Computed values

GeO2 on (001)-oriented Ge, O atom (bonded to 2 Ge at 1.73 to 1.80 Å with an angle of 140°; 3.7 Å from the defect's centre; 1.8 Å into the amorphous GeO2 from the interface) at a Ge dangling bond (backed by three Ge) (charge -1; 0.6 Å into the Ge from the interface) in a stack by r²SCAN ΔSCF on HSE06 geometries (remark: atoms' shifts narrowly missed their lab check; one small model of the interface) => XPS binding-energy shift of O 1s from the same atom's defect-free value -0.45 eV
slab of orthorhombic Hf0.5Zr0.5O2 between the (001) faces of two tungsten electrodes, O atom (bonded to 2 Hf at 2.09 to 2.10 Å and 2 Zr at 2.16 to 2.49 Å; 2.4 Å from the defect's centre; 3.5 Å into the orthorhombic Hf0.5Zr0.5O2 from the electrode's outer plane that the polarization points towards) at an O vacancy (4.1 Å into the orthorhombic Hf0.5Zr0.5O2 from the electrode's outer plane that the polarization points towards) in a stack by r²SCAN ΔSCF (remark: atoms' shifts narrowly missed their lab check; one small model of the interface; the shift's zero is unsure by a few tenths of an eV) => O 1s core-level shift from the average 3–5.5 Å-from-metal line of undefected orthorhombic Hf0.5Zr0.5O2 0.23 eV
a-Al2O3 on a-InGaZn4O7, O atom (bonded to 3 Al at 1.77 to 1.79 Å; 1.7 Å from the defect's centre; 3.7 Å into the amorphous Al2O3 from the interface) at an O vacancy with added H (charge +3; 3.7 Å into the amorphous Al2O3 from the interface) in a stack by HSE06 ΔSCF (remark: atoms' shifts narrowly missed their lab check; one small model of the interface; includes a wider rearrangement of the stack; atoms move off their sites; the passivant doesn't stay bonded at the defect; a lower structure may be missing) => EB − ⟨EB⟩ for O 1s (average taken inside the amorphous Al2O3 without the defect) 1.64 eV
hafnon (HfSiO4), complex formed by Si on the Hf site and Si on the Hf site (Si_Hf–Si_Hf), charge 0, atom: O with 2 Si at 1.64 to 1.69 Å, 1.7 Å from the defect by PBEsol ΔSCF on r²SCAN geometries (remark: such values missed their lab check) => O 1s core-level shift relative to the perfect crystal 0.11 eV
non-crystalline In-Ga oxide of metal composition In:Ga = 1:5, O atom (neighbours Ga at 1.87 Å (which has 4 O), Ga at 1.89 Å (5 O), Ga at 1.99 Å (5 O)), defect-free quenched configuration #5 by HSE06 ΔSCF on r²SCAN geometries (remark: not checked against measurements; a learned potential made the glass) => O 1s BE shift vs. mean O BE of the defect-free film -0.12 eV
amorphous In-Ga-Zn-O (In:Ga:Zn = 1:4:1), O atom (of a hydroxyl; neighbours Ga at 1.94 Å (which has 5 O), In at 2.36 Å (6 O); H at 0.968 Å; 0.97 Å from the defect) at interstitial H (charge -1; as a hydroxyl; nearest metals Ga at 2.4 Å, Ga at 2.7 Å, In at 2.8 Å, In at 3.0 Å and Ga at 3.1 Å) by r²SCAN ΔSCF (remark: a learned potential made the glass; metals trap two of the electrons, and in HSE06 such forms are almost never as stable as charge +1; without the cell's charged background, about 0.2 eV higher per unit of positive charge) => O 1s BE shift vs. mean O BE of the defect-free film 1.26 eV
MgO in Fm-3m, Li on Mg's site next to a vacancy of O, charge -1, atom: O with 5 Mg at 2.04 to 2.08 Å and 1 Li at 2.17 Å, 2.2 Å from the defect by r²SCAN ΔSCF (remark: such values missed their lab check) => O 1s core-level shift relative to the perfect crystal -0.84 eV, initial-state component of the oxygen 1s XPS chemical shift, referenced to the defect-free host -0.74 eV, final-state relaxation contribution to the O 1s BE shift from the perfect-lattice value -0.10 eV
a-ZrO2 on a-Al2O3, O atom (bonded to 1 H at 0.98 Å and 2 Zr at 2.21 to 2.31 Å; bonded to the added H; 5.4 Å into the amorphous ZrO2 from the interface) at interstitial H (charge +1; 5.1 Å into the amorphous ZrO2 from the interface) in a stack by r²SCAN ΔSCF on HSE06 geometries (remark: atoms' shifts narrowly missed their lab check; one small model of the interface; includes a wider rearrangement of the stack) => EB − ⟨EB⟩ for O 1s (average taken inside the amorphous ZrO2 without the defect) 1.37 eV
TiN(001)/monoclinic HfO2(010)/TiN(001) capacitor with excess oxygen (3.7 atoms/nm²), O atom (bonded to 3 Hf at 2.01 to 2.15 Å; 2.7 Å from the defect's centre; 4.3 Å into the monoclinic HfO2(010) from the electrode's outer plane) at N on O's site (2.1 Å into the monoclinic HfO2(010) from the electrode's outer plane) in a stack by LAK ΔSCF on r²SCAN geometries (remark: atoms' shifts narrowly missed their lab check; one small model of the interface; the shift's zero is unsure by a few tenths of an eV) => O 1s core-level binding-energy shift ΔEB from the mean peak position 3 to 5.5 Å from the metal in monoclinic HfO2(010) with the defect absent -0.43 eV
ZrO2-on-SiO2 dielectric stack on the (001) surface of silicon, O atom (bonded to 2 Si at 1.65 to 1.66 Å with an angle of 142°; 3.0 Å from the defect's centre; 0.1 Å into the Si from the Si/SiO2 interface at the channel's upper face) at interstitial H (charge 0; spin moment 1 μB; 1.3 Å into the amorphous SiO2 from the Si/SiO2 interface at the channel's upper face) in a stack by r²SCAN ΔSCF on HSE06 geometries (remark: atoms' shifts narrowly missed their lab check; one small model of the interface; the mean of any spin-split line; includes this model's interface dipole) => O 1s binding energy shift with respect to the average peak position within the amorphous SiO2 on top of the channel without the defect -1.01 eV
amorphous In-Ga-Zn-O (In:Ga:Zn = 1:2:1), O atom (of a hydroxyl; neighbours In at 2.16 Å (which has 5 O), In at 2.24 Å (5 O), In at 2.65 Å (5 O); H at 0.974 Å; 0.97 Å from the defect) at an O vacancy holding two H (charge +2; as one H on metal and a hydroxyl; the missing O was bonded to 2 In, 1 Ga and 1 Zn; nearest metals Zn at 2.0 Å, In at 2.2 Å, In at 2.3 Å, Ga at 2.5 Å and In at 3.4 Å) by HSE06 ΔSCF on r²SCAN geometries (remark: a learned potential made the glass; without the cell's charged background, about 0.2 eV higher per unit of positive charge) => O 1s BE shift vs. mean O BE of the defect-free film 1.93 eV
amorphous In-Ga-Zn-O (In:Ga:Zn = 5:1:6), O atom (neighbours Zn at 1.92 Å (which has 4 O), Zn at 1.96 Å (4 O), Zn at 2.01 Å (4 O), Ga at 2.10 Å (3 O); 3.09 Å from the defect) at an O vacancy holding one H (charge -1; as H on metal; the missing O was bonded to 2 In and 1 Ga; nearest metals Ga at 1.6 Å, In at 1.7 Å, In at 2.4 Å, Zn at 3.3 Å and Zn at 3.7 Å) by r²SCAN ΔSCF (remark: not checked against measurements; a learned potential made the glass; it may ionize in a larger cell; metals trap two of the electrons, and in HSE06 such forms are almost never as stable as charge +1; without the cell's charged background, about 0.2 eV higher per unit of positive charge) => O 1s BE shift vs. mean O BE of the defect-free film 0.18 eV
amorphous In-Zn oxide (In:Zn = 1:5), O atom (neighbours Zn at 2.00 Å (which has 5 O), Zn at 2.01 Å (4 O), Zn at 2.11 Å (5 O), Zn at 2.12 Å (4 O), In at 2.24 Å (6 O); 3.9 Å from the defect) at interstitial H (charge -1; as H on metal; nearest metals Zn at 1.6 Å, Zn at 1.7 Å, Zn at 2.9 Å, Zn at 3.2 Å and Zn at 3.2 Å) by LAK ΔSCF on r²SCAN geometries (remark: not checked against measurements; a learned potential made the glass; usually not the lowest form at this charge; includes a lasting rearrangement of the glass; without the cell's charged background, about 0.2 eV higher per unit of positive charge) => O 1s BE shift vs. mean O BE of the defect-free film -0.17 eV
monoclinic ZrO2, complex formed by the O self-interstitial and Zr-site Ti (O_i–Ti_Zr), charge +2, atom: O with 2 O at 1.46 to 1.48 Å, 1 Ti at 2.22 Å and 1 Zr at 2.69 Å, part of the defect by r²SCAN ΔSCF (remark: such values missed their lab check; less sure, as charge may have moved towards the hole) => O 1s XPS chemical shift vs. the mean of all oxygen sites in the defect-free crystal 5.53 eV, final-state term of the O 1s CLS (referenced to the mean of all O sites in the defect-free bulk) -0.28 eV
amorphous In-Ga-Zn-O (In:Ga:Zn = 4:1:1), O atom (of a hydroxyl; neighbours In at 2.11 Å (which has 6 O), In at 2.29 Å (6 O), In at 2.38 Å (6 O); H at 0.980 Å; 0.98 Å from the defect) at interstitial H (charge +1; as a hydroxyl; nearest metals In at 2.4 Å, In at 2.6 Å, In at 2.7 Å, Ga at 2.8 Å and Ga at 2.8 Å) by HSE06 ΔSCF on r²SCAN geometries (remark: a learned potential made the glass; includes a lasting rearrangement of the glass; without the cell's charged background, about 0.2 eV higher per unit of positive charge) => O 1s BE shift vs. mean O BE of the defect-free film 1.15 eV
bare (0001)-oriented cobalt surface, O atom (bonded to C, and to 2 Co of the surface) of intact adsorbed tricarbonyl(1,3-cyclohexadiene)ruthenium, surface coverage 1.19 nm⁻² by RPBE ΔSCF on r²SCAN+rVV10 geometries (remark: not checked against measurements) => core-level O 1s binding-energy shift (relative to O bonded to C in gaseous Ru(chd)(CO)3, after adding the adsorbate-free surface's work function) -2.75 eV
non-crystalline Ga-Zn oxide of metal composition Ga:Zn = 1:1, O atom (neighbours Ga at 1.87 Å (which has 4 O), Ga at 1.90 Å (3 O), Zn at 2.05 Å (4 O); 2.06 Å from the defect) at an O vacancy (charge 0; the missing O was bonded to 2 Ga and 1 Zn; nearest metals Ga at 1.4 Å, Zn at 1.9 Å, Ga at 2.0 Å, Ga at 3.3 Å and Ga at 3.4 Å) by HSE06 ΔSCF on r²SCAN geometries (remark: not checked against measurements; a learned potential made the glass) => O 1s BE shift vs. mean O BE of the defect-free film -0.50 eV
a-HfO2 on a-Al2O3, O atom (bonded to 1 Al at 1.80 Å and 3 Hf at 2.21 to 2.33 Å; 2.6 Å from the defect's centre; 1.5 Å into the amorphous HfO2 from the interface) at interstitial H (charge -1; 0.1 Å into the amorphous HfO2 from the interface) in a stack by r²SCAN ΔSCF on HSE06 geometries (remark: atoms' shifts narrowly missed their lab check; one small model of the interface; includes a wider rearrangement of the stack) => EB − ⟨EB⟩ for O 1s (average taken inside the amorphous HfO2 without the defect) 0.31 eV
SiO2/Si(001) at 1.5% biaxial tensile strain, O atom (bonded to 2 Si at 1.63 to 1.70 Å with an angle of 148°; 2.2 Å from the defect's centre; 1.8 Å into the Si from the interface) at a Si vacancy (charge 0; 2.1 Å into the Si from the interface) in a stack by r²SCAN ΔSCF on HSE06 geometries (remark: atoms' shifts narrowly missed their lab check; one small model of the interface; atoms move off their sites; includes this model's interface dipole) => EB − ⟨EB⟩ for O 1s (average taken inside the amorphous SiO2 without the defect) -1.91 eV
bare hexagonal La2O3(0001), surface O atom (bonded to 3 La, and to C of the adsorbate; 0.5 Å above the adsorbate-free surface's top heavy atom) beside intact adsorbed acetic acid, coverage 0.83 per nm² by r²SCAN ΔSCF on r²SCAN+rVV10 geometries (remark: its lab check passed, but had no case like this; the substrate's O line converged slowly; at best metastable, as a reacted form is lower; a little less sure, as it converged slowly) => binding energy offset of the oxygen 1s photoemission peak from the substrate's own peak 2.08 eV, O 1s final-state shift vs. the substrate line 0.91 eV
a-InGaZnO4 functionalized with OH at 6.9 groups/nm², O atom (in C4H13N2OZr; bonded to H and Zr; accepting an H bond from O) of the adsorbed product of the step O-Zr(NMe2)3* + H2O → O-Zr(NMe2)2(OH)* + HNMe2 (earlier: Zr(NMe2)4 binds at O-H and loses NMe2 as HNMe2), surface coverage 0.86 nm⁻² by PBEsol ΔSCF on r²SCAN+rVV10 geometries (remark: not checked against measurements; one small patch, and a learned potential made the glass; the surface is metastable, as it has a lower form; the product may have lower forms) => ΔEB(O 1s) relative to O bound to 2 H in H2O(g) -3.91 eV
4H-SiC(0001) with an overlayer of Al2O3, O atom (bonded to 3 Al at 1.81 to 1.96 Å; 4.8 Å from the defect's centre; 4.0 Å into the amorphous Al2O3 from the interface at the C face (000-1) of 4H-SiC) at an O vacancy (charge 0; 1.8 Å into the amorphous Al2O3 from the interface at the C face (000-1) of 4H-SiC) in a stack by HSE06 ΔSCF (remark: atoms' shifts narrowly missed their lab check; one small model of the interface) => XPS binding-energy shift of O 1s from the same atom's defect-free value 0.10 eV
amorphous In-Ga-Zn oxide (In:Ga:Zn = 1:1:4), O atom (neighbours Zn at 1.89 Å (which has 4 O), Zn at 1.94 Å (4 O), Zn at 1.95 Å (4 O)), defect-free, quenched sample 6 by HSE06 ΔSCF on r²SCAN geometries (remark: not checked against measurements; a learned potential made the glass) => O 1s BE shift vs. mean O BE of the defect-free film -0.64 eV
a-Al2O3 on a-InGa3Zn2O8, O atom (bonded to 3 Al at 1.80 to 2.06 Å; 5.1 Å from the defect's centre; 3.2 Å into the amorphous Al2O3 from the interface) at an O vacancy (charge 0; 1.2 Å into the amorphous Al2O3 from the interface) in a stack by PBEsol ΔSCF on HSE06 geometries (remark: atoms' shifts narrowly missed their lab check; one small model of the interface; includes a wider rearrangement of the stack; atoms move off their sites) => XPS binding-energy shift of O 1s from the same atom's defect-free value 0.50 eV, initial-state O 1s binding energy shift relative to the same atom in the defect-free structure 0.70 eV, contribution of final-state screening to the oxygen 1s XPS shift compared with the same atom without the defect -0.20 eV
Ge(100)-2×1 surface saturated with H–Ge–Ge–OH dimers, all oriented the same way within a row, O atom (bonded to Mo; accepting an H bond from O; one of 2 alike) of intact adsorbed MoO2Cl2, surface coverage 0.78 nm⁻² by r²SCAN ΔSCF on r²SCAN+rVV10 geometries (remark: not checked against measurements; less sure, as electrons probably drifted into a level that the hole pulls down) => O 1s binding energy minus that of O bonded to Mo in gaseous MoO2Cl2 -2.56 eV, core-hole screening part of the O 1s CLS relative to O bonded to Mo in an isolated MoO2Cl2 molecule -1.92 eV
glassy In2O3, O atom (neighbours In at 2.10 Å (which has 5 O), In at 2.15 Å (5 O), In at 2.17 Å (6 O), In at 2.18 Å (6 O)), defect-free quenched configuration #6 by HSE06 ΔSCF on r²SCAN geometries (remark: not checked against measurements; a learned potential made the glass) => O 1s BE shift vs. mean O BE of the defect-free film 0.38 eV
amorphous Al2O3 on amorphous SiO2, O atom (bonded to 1 Si at 1.60 Å and 1 Al at 1.74 Å with an angle of 134°; 2.5 Å from the defect's centre; 1.2 Å into the amorphous SiO2 from the interface) at an O vacancy with added H (charge +1; 1.1 Å into the amorphous Al2O3 from the interface) in a stack by PBEsol ΔSCF on HSE06 geometries (remark: atoms' shifts narrowly missed their lab check; one small model of the interface) => XPS binding-energy shift of O 1s from the same atom's defect-free value 0.69 eV, initial-state O 1s binding energy shift relative to the same atom in the defect-free structure 0.74 eV, contribution of final-state screening to the oxygen 1s XPS shift compared with the same atom without the defect -0.05 eV
non-crystalline In-Zn oxide of metal composition In:Zn = 1:3, O atom (neighbours Zn at 1.90 Å (which has 4 O), Zn at 1.91 Å (4 O), Zn at 1.96 Å (4 O), In at 2.17 Å (6 O)), defect-free quenched configuration #5 by LAK ΔSCF on r²SCAN geometries (remark: not checked against measurements; a learned potential made the glass) => O 1s BE shift vs. mean O BE of the defect-free film 0.51 eV
amorphous Ga-Zn oxide (Ga:Zn = 1:2), O atom (neighbours Zn at 1.93 Å (which has 4 O), Zn at 1.97 Å (4 O), Zn at 2.14 Å (5 O), Zn at 2.24 Å (4 O); 2.74 Å from the defect) at interstitial H (charge -1; as H on metal; nearest metals Zn at 1.6 Å, Zn at 1.7 Å, Zn at 2.3 Å, Zn at 2.5 Å and Ga at 2.9 Å) by LAK ΔSCF on r²SCAN geometries (remark: not checked against measurements; a learned potential made the glass; usually not the lowest form at this charge; without the cell's charged background, about 0.2 eV higher per unit of positive charge) => O 1s BE shift vs. mean O BE of the defect-free film -1.04 eV
amorphous Ga2O3, hydroxyl's O at interstitial H (charge -1; with two electrons trapped on metals) by r²SCAN ΔSCF (remark: a learned potential made the glass; without the cell's charged background, about 0.2 eV higher per unit of positive charge; some sites may ionize in a larger cell; most sites include a lasting rearrangement of the glass) => avg. ΔBE(O 1s) (34 sites, vs. mean O BE of the defect-free film) 0.72 eV, lowest O 1s core-level shift among 34 sites, relative to the mean O 1s binding energy of the defect-free film -0.17 eV, Eb(O 1s, highest of 34 sites) − Eb(O 1s, defect-free film mean) 1.93 eV, O 1s core-level shift (CLS) averaged over the 29 sites with 2 Ga as bonded neighbours and referenced to the mean O binding energy in the defect-free film 0.78 eV, O 1s core-level shift (CLS) averaged over the 3 sites with 3 Ga as bonded neighbours and referenced to the mean O binding energy in the defect-free film 0.54 eV
amorphous In-Ga oxide (In:Ga = 1:2), O atom (neighbours Ga at 1.86 Å (which has 4 O), Ga at 1.89 Å (5 O), In at 2.10 Å (5 O); 2.72 Å from the defect) at an O vacancy (charge 0; the missing O was bonded to 2 Ga; nearest metals Ga at 1.6 Å, Ga at 1.7 Å, Ga at 2.6 Å, In at 3.3 Å and In at 3.5 Å) by HSE06 ΔSCF on r²SCAN geometries (remark: not checked against measurements; a learned potential made the glass) => O 1s BE shift vs. mean O BE of the defect-free film 0.12 eV
amorphous Al2O3 on amorphous In3GaZn2O8, O atom (bonded to 1 Zn at 1.88 Å, 1 Ga at 1.92 Å and 1 In at 2.05 Å; 1.7 Å from the defect's centre; 5.9 Å into the amorphous In3GaZn2O8 from the interface) at an O vacancy (charge +2; 6.8 Å into the amorphous In3GaZn2O8 from the interface) in a stack by HSE06 ΔSCF (remark: atoms' shifts narrowly missed their lab check; one small model of the interface; includes a wider rearrangement of the stack; an unsure alignment) => EB − ⟨EB⟩ for O 1s (average taken inside the amorphous In3GaZn2O8 without the defect) 0.26 eV